| Formula | Space group | Theory | Wavelength of the reflectance dip [nm] | dip reflectance [%] |
|---|---|---|---|---|
| AuAgYCa | F-43m, cubic | DFT (r2SCAN) | 540 | 30 |
| ScIrPdAl | F-43m | DFT (r2SCAN) | 460 | 33 |
| TaHf3N2 | Cmcm, orthorhombic | DFT (r2SCAN) | 540 | 40 |
| Zn3Pd2Mg4 | P-3m1, trigonal | DFT (r2SCAN) | 720 | 57 |
| Sn4Ag2Sr3 | C2/m, monoclinic | DFT (r2SCAN) | 660 | 41 |
| Au3Ag2 | I4/mmm, tetragonal | DFT (r2SCAN) | 460 | 37 |
| Zr6Os7Al16 | Fm-3m | DFT (r2SCAN) | 560 | 53 |
| Sn3BiTe4 | R-3m, rhombohedral | r2SCAN+rVV10 | 520 | 72 |
| SnCu2Y2 | Cmmm, orthorhombic | DFT (r2SCAN) | 530 | 43 |
| Ga3PtPdBa | Cmcm, orthorhombic | DFT (r2SCAN) | 630 | 51 |
| ScCa2SrSe4 | P2/m, monoclinic | r2SCAN+rVV10 | 720 | 9 |
| Sn4AuNi3La2 | P-4m2, tetragonal | DFT (r2SCAN) | 410 | 38 |
| Ga4CuRh3Y2 | P-4m2, tetragonal | DFT (r2SCAN) | 520 | 48 |
| SnAu2Sb | Pmmm, orthorhombic | DFT (r2SCAN) | 640 | 77 |
| ScIn | P4/mmm | DFT (r2SCAN) | 650 | 45 |
| TaSeS | P3m1 | r2SCAN+rVV10 | 400 | 21 |